Calculated properties

At the HSE06 hybrid DFT level, Ag at the Ga position (Ag_Ga) in indium gallium zinc oxide in #160 (ordered approximant, zero net defect charge) (remark: its small supercell probably lowers the symmetry) shows a distance from Ag to O (the 5th nearest O) of 2.12 Å and a stretching force constant between Ag and O (the 5th nearest O) of 4.3 eV/Å².